Simulation summary

formula  space group  system  method  remark  result
KF·2H2O  Pmc21  (110) slab, H termination above 2 O  r²SCAN+rVV10  -  energy of occupied surface states above the valence band maximum 0.14 eV; average surface stress (fxx + fyy)/2 (positive in tension) 0.2 N/m
PdIn  Pm-3m  Sb in dilute solid solution  r²SCAN  it replaces In  dissolution energy at saturation 0.65 eV; change in volume on solute incorporation 5.9 Å³ per solute atom
Pt2AuZn4  Cmmm  (010) slab, half a plane of AuZn2 termination above Pt  r²SCAN  -  surface energy γ 1.15 J m⁻²
zircon (ZrSiO4)  -  (110) slab, 2 O termination above ZrSi, from the bulk band edges  r²SCAN  -  electron affinity χ 3.19 eV
Nb6SbTe  Pm-3  (110) slab, SbTe termination above 2 Nb and, on the other side, 2 Nb termination above 2 Nb and 2 Nb  r²SCAN  -  surface energy averaged over both terminations 1.89 J m⁻²; half the trace of the mean surface stress tensor (tensile positive) 2.6 N/m
Ba2VO4  P21/c  -  r²SCAN+U  -  cell volume per atom 17.3 Å^3/atom
Zn4BeS5  I-4m2  Li on Be's site, in the growth that favours it most  r²SCAN with HSE06 band edges  further charges may be stable  formation energy with the Fermi level at midgap -0.69 eV
zinc phosphorus trisulfide  C2/m  As-on-S substitution, Wyckoff site 8j, x = 0.25, y = 0.33, z = 0.25, optimal growth conditions for forming the defect  r²SCAN+rVV10 with HSE06 band edges  further charges may be stable  formation energy E_f of the defect with charge +3 for a Fermi level at the top of the valence band -0.26 eV; formation energy E_f of the defect with charge +2 for a Fermi level at the top of the valence band 0.49 eV; formation energy E_f of the defect with charge +1 for a Fermi level at the top of the valence band 1.04 eV; formation energy E_f of the defect with charge 0 for a Fermi level at the top of the valence band 1.67 eV; formation energy E_f of the defect with charge -1 for a Fermi level at the top of the valence band 2.89 eV
Al2(CN2)3  R-3c  interstitial N, in equilibrium with the phases into which the crystal would decompose  r²SCAN with HSE06 band edges  -  formation energy with the Fermi level at midgap 4.14 eV
Cd2SiAs4  Pnma  Se-on-As substitution, 4c lattice site at (0.1, 0.25, 0.96) in reduced coordinates  r²SCAN with HSE06 band edges  further charges may be stable  (0/+) CTL above the VBM 0.76 eV; (0/+) CTL below the CBM 0.02 eV
MgHg2S3  Imm2  Hg-on-S antisite, Wyckoff 4d, x = 0, y = 0.16, z = 0.25  r²SCAN+rVV10 with HSE06 band edges  From another starting structure this defect rearranged the whole cell, so a lower form exists, its energies are upper limits, and its levels may be wrong  (0/2+) CTL above the VBM 1.39 eV; (0/2+) CTL below the CBM 0.15 eV
aluminum nitride  -  Ca–vacancy complex (Ca_Al–V_Al)  r²SCAN  Ca_Al–v_Al(-4) may not be converged; Ca_Al–v_Al can rearrange into a lower defect  (4−/3−) CTL above the VBM 2.73 eV
La(CN2)F  Cmcm  La-site vacancy  HSE06  -  (−/+) CTL above the VBM 0.68 eV; (−/+) CTL below the CBM 3.27 eV; (3−/−) CTL above the VBM 1.07 eV; (3−/−) CTL below the CBM 2.89 eV
trirutile-type lithium hexafluorogermanate  -  interstitial F  HSE06  -  (0/+) CTL above the VBM 1.07 eV; (0/+) CTL below the CBM 7.74 eV; (−/0) CTL above the VBM 3.28 eV; (−/0) CTL below the CBM 5.54 eV
ThGeO4  I41/a  (110) surface, ending in 2 O over ThGe  r²SCAN  -  energy of occupied surface states above the valence band maximum 0.85 eV; average surface stress (fxx + fyy)/2 (positive in tension) -0.3 N/m
Nb3TeSe3  P63/m  random alloy  r²SCAN+rVV10  -  mixing enthalpy ΔH_mix 18.3 meV per atom; regular-solution interaction parameter 0.171 eV per shared site; mass per unit volume 6.69 g/cm^3; volume expansion relative to Vegard's rule 0.3 %
SmAuSn  P63mc  (10-12) surface, ending in Au over Sn  r²SCAN  -  E_vac − EF 3.68 eV
Ba5Nb4O15  P-3m1  (01-11) surface, ending in O over Ba, from the bulk band edges  HSE06  -  electron affinity χ 0.35 eV
Sr3Ga4O9  P-1  O-site vacancy, Wyck. 2i, x/a = 0.3, y/b = 0.64, z/c = 0.91  r²SCAN with HSE06 band edges  further charges may be stable  (0/2+) CTL above the VBM 2.47 eV; (0/2+) CTL below the CBM 2.16 eV
Mo2Ga2C  P63/mmc  (10-12) slab, Mo termination above Ga  r²SCAN  -  average surface stress (fxx + fyy)/2 (positive in tension) 1.2 N/m
Sr3CuPtO6  C2/c  (11-1) slab, Sr termination above Sr and 2 O  r²SCAN  -  magnetic moment within the atomic spheres of the uppermost Cu atoms 0.61 μ_B
Ba3(VO)2(PO4)4  P-1  interstitial O  r²SCAN with HSE06 band edges  -  (+/2+) CTL above the VBM 0.32 eV; (+/2+) CTL below the CBM 2.89 eV; (0/+) CTL above the VBM 1.39 eV; (0/+) CTL below the CBM 1.83 eV; (2−/0) CTL above the VBM 2.30 eV; (2−/0) CTL below the CBM 0.92 eV
Ba2ZnWO6  Fm-3m  (100) surface, ending in ZnWO4 over O and, on the other side, ending in O over 2 Ba  r²SCAN  -  surface energy averaged over both terminations 1.19 J m⁻²; energy of occupied surface states above the valence band maximum 0.82 eV; half the trace of the mean surface stress tensor (tensile positive) 1.9 N/m
Gd3NbO7  P-1  (-112) slab, O termination above O and O, from the bulk band edges  HSE06  -  VBM depth below vacuum 7.12 eV
cubic antiperovskite Ca3GeO  -  O-on-Ge antisite  r²SCAN with HSE06 band edges  further charges may be stable  no. of unpaired electrons for defect charge +1 1; no. of unpaired electrons for defect charge 0 0.00
Ag2CdZn3Ga2S8  P1  Cd vacancy  r²SCAN with HSE06 band edges  further charges may be stable  ZPL position for electron capture by a center of charge -1 1.61 eV; lattice relaxation energy for electron capture by the -1 charge state 0.26 eV; average phonon energy for electron capture in charge state -1 32 meV; lower limit on the Huang–Rhys factor for electron capture by a center of charge -1 8.0; classical nonradiative multiphonon (NMP) barrier for electron capture in charge state -1 1.78 eV; free-to-bound emission peak (radiative electron capture, initial q = -1) 1.35 eV
Hf2ON2  I4/mmm  N-site vacancy  r²SCAN with HSE06 band edges  further charges may be stable  free-to-bound emission linewidth at 300 K (electron capture in charge state +2) 0.44 eV
gallium arsenide  -  C–Te complex (C_As–Te_As)  r²SCAN  -  lowest calculated energy vs. the NN pair (charge 0, separation 5.67 Å) 0.09 eV
chalcopyrite silver aluminium sulfide  -  Ag-site vacancy  r²SCAN with HSE06 band edges  further charges may be stable  no. of unpaired electrons for defect charge 0 1; no. of unpaired electrons for defect charge -1 0.00
eta-carbide-type Ti4Ir2O  -  (100) slab, half a plane of Ti termination above Ti  r²SCAN  -  surface energy γ 2.36 J m⁻²
BaAg2MnV2O8  P-3  (10-10) surface, ending in AgO (out of AgVO2) over VO (out of AgVO2) and O, from the bulk band edges  r²SCAN+U  -  electron affinity χ 3.28 eV
SrGeTeO6  P312  neutral O vacancy, O-rich  r²SCAN  -  formation energy 3.09 eV